First-principles data

La$_{3}$PtNTe [P2$_{1}$/m] by r2SCAN+rVV10 -> ħω_p 0.77 eV, r.m.s. Fermi speed 1.65 ×10⁵ m/s, ρλ 153 ×10⁻¹⁶ Ω m², minimum unscreened plasma frequency 0.64 eV, largest principal plasma frequency 0.91 eV, ρλ product along the best axis 113 ×10⁻¹⁶ Ω m²
Sm3MnAlS7 [P63] by r2SCAN -> C11 114 GPa, C12 35.7 GPa, C13 48.1 GPa, C33 85.2 GPa, C44 41.3 GPa
Y$_{3}$AsTe$_{2}$ [Immm] by r2SCAN+rVV10 -> elastic shear modulus 40.1 GPa, E 101 GPa, Poisson's ratio 0.26, density 6.01 g/cm^3, bulk modulus (K) 70.6 GPa, universal anisotropic index 1.4
PaCuGeO [P4/nmm] by r2SCAN -> shortest Pa–O distance 2.35 angstrom, shortest Cu–Ge distance 2.42 angstrom
Sc$_{4}$IrGa$_{3}$ [Pmm2] by r2SCAN -> CIELAB lightness L* 75, a* value 4, CIE 1976 b* coordinate 7, C* value in CIELAB color space 9
Hf2ZrIr2In3 [Amm2] by r2SCAN -> ħω_p 3.30 eV, r.m.s. Fermi speed 5.05 ×10⁵ m/s, ρλ 24.5 ×10⁻¹⁶ Ω m², minimum unscreened plasma frequency 2.12 eV, largest principal plasma frequency 4.84 eV, ρλ product along the best axis 12.1 ×10⁻¹⁶ Ω m²
Cu$_{2}$(SeH)Se [C2/m] by r2SCAN+rVV10 -> ε$_{2}$^inter(3 eV) 3.5, ε$_{2}$^inter(5 eV) 5.7
MgPd$_{6}$Ag$_{2}$ [P4$_{2}$/mnm] by r2SCAN -> reflectance at 450 nm 55 %, reflectance at 550 nm 61 %, reflectance at 633 nm 64 %, reflectance at 650 nm 64 %
KTl$_{2}$GaCl$_{6}$ [P$\bar{3}$m1] by r2SCAN+rVV10 shifted to the HSE06 gap -> ordinary index n$_{o}$ at 589 nm (E ⊥ c) 1.82, refractive index n$_{c}$ at 589 nm 1.79
HfRhIr2 [P4/mmm] by r2SCAN -> volume-normalized absorption cross section of a small nanosphere in water (400–700 nm) 11 μm²/μm³, volume-normalized absorption cross section of a small nanosphere in water (700–1350 nm) 4.2 μm²/μm³
Sr2PtAgSn2 [Pmc21] by r2SCAN -> partial DOS of Sr 4d states at E$_{F}$ per eV and Sr atom 0.44, partial DOS of Pt 5d states at E$_{F}$ per eV and Pt atom 0.34, partial DOS of Ag 4d states at E$_{F}$ per eV and Ag atom 0.060, partial DOS of Sn 5s states at E$_{F}$ per eV and Sn atom 0.035, partial DOS of Sn 5p states at E$_{F}$ per eV and Sn atom 0.66
Hf$_{6}$RuGa$_{2}$ [P$\bar{6}$2m] by r2SCAN -> Ga NQCC (absolute value) 41.6 MHz, Ga NQR frequency ν$_{NQR}$ (highest line) 20.8 MHz
Ni$_{2}$Pt$_{3}$ [R$\bar{3}$m] by r2SCAN -> max. atomic-sphere spin moment m$_{s}$ 1.11 μ_B
SrIrPdGe2 [P4/nmm] by r2SCAN -> N(E$_{F}$) including spin-orbit coupling 0.56 per eV per atom
Cs$_{2}$GeP$_{2}$ [Ibam] by r2SCAN+rVV10 -> mean atoms-in-molecules (AIM) basin volume for Cs 39.6 Å3, mean atoms-in-molecules (AIM) basin volume for Ge 15.9 Å3, mean atoms-in-molecules (AIM) basin volume for P 36.3 Å3
Mn$_{2}$Pd$_{9}$Al [P4/mmm] by r2SCAN -> max. atomic-sphere spin moment m$_{s}$ 4.17 μ_B
LaPtZnGa2 [Imm2] by r2SCAN (remark: metallic, and in good metals electrons carry most of the heat) -> ratio of bulk to shear moduli (K/G) 2.69, longitudinal acoustic velocity 4.01 km s⁻¹, transverse sound velocity 2.00 km s⁻¹, mean sound velocity v$_{m}$ 2.24 km s⁻¹, Debye temperature T$_{D}$ 247 K, κ$_{min}$ 0.61 W m-1 K-1
TaPt$_{6}$Zn [P4/mmm] by r2SCAN -> partial DOS of Ta 5d states at E$_{F}$ per eV and Ta atom 0.24, partial DOS of Pt 5d states at E$_{F}$ per eV and Pt atom 0.54, partial DOS of Zn 3d states at E$_{F}$ per eV and Zn atom 0.005
Cs$_{3}$LiPu$_{2}$Br$_{9}$ [P$\bar{3}$m1] by r2SCAN+rVV10 -> magnetization 0.24 T, spin polarization at the Fermi level 100 %
Sr$_{8}$IrAu$_{2}$ [C2/m] by r2SCAN+rVV10 -> computed VBM–CBM gap 0.00 eV
EuAg$_{2}$SnSe$_{4}$ [I222] by r2SCAN+rVV10 -> ΔH$_{f}$ -0.78 eV per atom
Pd$_{8}$Pt$_{2}$Te [C2/m] by r2SCAN -> C44 67.1 GPa, C55 26.1 GPa, C66 53.3 GPa, C15 -17.7 GPa, C25 -7.6 GPa, C35 18.0 GPa
BaAgCoF$_{6}$ [P1] by r2SCAN+U -> Ag 4d PDOS per atom integrated over occupied states 10, centre of gravity of the occupied Ag 4d states with respect to the top of the valence band -0.36 eV, Ba 5p PDOS per atom integrated over occupied states 6.0, centre of gravity of the occupied Ba 5p states with respect to the top of the valence band -9.79 eV, Co 3d PDOS per atom integrated over occupied states 6.6, centre of gravity of the occupied Co 3d states with respect to the top of the valence band -5.11 eV
TaRu$_{2}$P [Cmcm] by r2SCAN -> mean atoms-in-molecules (AIM) basin volume for Ta 13.2 Å3, mean atoms-in-molecules (AIM) basin volume for Ru 15.2 Å3, mean atoms-in-molecules (AIM) basin volume for P 12.7 Å3
Ba$_{2}$AcUO$_{6}$ [P2$_{1}$/c] by r2SCAN+U -> ΔH$_{f}$ -3.50 eV per atom
LiTlMoBr$_{6}$ [P$\bar{3}$] by r2SCAN+U+rVV10 -> ΔE$_{hull}$ 60 meV per atom, density 4.99 g/cm^3, energy of formation including the spin-orbit interaction -0.946 eV per atom
SrCoPoO$_{5}$ [C2/c] by r2SCAN+U shifted to the HSE06 gap -> index of refraction at 589 nm along a principal axis tilted 20° from a 2.06, index of refraction at 589 nm for light polarized 44° from the c-axis 2.48, refractive index n along [010] at λ = 589 nm 2.45
Cs$_{3}$Au$_{2}$O$_{4}$ [C2] by r2SCAN shifted to the HSE06 gap -> refractive index n along [010] at λ = 589 nm 1.85, 589 nm index of refraction with vibration direction approximately normal to (100) 2.03, index of refraction at 589 nm for light polarized 3° from the c-axis 2.19
Er$_{7}$FeI$_{12}$ [R$\bar{3}$] by r2SCAN+rVV10 (remark: 4f levels left out; 4f moments left out) -> bandgap pressure coefficient α$_{P}$ -15.2 meV/GPa, computed slope of E$_{g}$ versus the natural logarithm of volume 0.35 eV, computed dE_g^dir/d ln V 0.49 eV, d ln M/d ln V 0.61, bulk modulus (K) 23.0 GPa
LaCeAl2O6 [R32] by r2SCAN+U -> DOS effective mass m$_{d}$* of the conduction band 42 mₑ, effective density of states in the conduction band at 300 K 6.8e+21 cm^-3, energy separation to the next conduction band of the same spin 0.00 eV, separation between E$_{c}$↑ and E$_{c}$↓ 0.29 eV, valence-band density-of-states effective mass 14 mₑ, hole effective density of states (Nv) at 300 K 1.3e+21 cm^-3
BeB2H6 [Ibam] by r2SCAN+rVV10 -> hole effective mass along b 0.66 mₑ, a-axis hole effective mass 5.2 mₑ, hole effective mass along c 9.2 mₑ
Cs$_{2}$RbSr$_{2}$Cl$_{7}$ [I4/mmm] by r2SCAN+rVV10 -> ΔE$_{hull}$ 61 meV per atom, atomization energy per atom 3.87 eV per atom, density 2.92 g/cm^3